- amorphous InGaZnO4, O atom (bonded to 1 In, 1 Ga and 1 Zn; 3.37 Å from the defect) at an O vacancy holding two H (charge 0; as two H on metals; the missing O was bonded to 2 In and 1 Ga; nearest metals In at 2.0 Å, Ga at 2.0 Å, In at 2.9 Å, Ga at 3.6 Å and Ga at 3.9 Å): HSE06 on r2SCAN geometries (remark: such values missed their lab check; a learned potential made the glass; includes a lasting rearrangement of the glass) C_Q (e²qQ/h) of ¹⁷O 6.19 MHz